crystal; space group; method; mean density of states in a window of roughly ±0.2 eV centred on EF [states/eV per atom]
orthorhombic NiP3Si2; Imm2; LAK; 0.210
trigonal Al4NP2Sb; P3m1; mBEEF; 0.072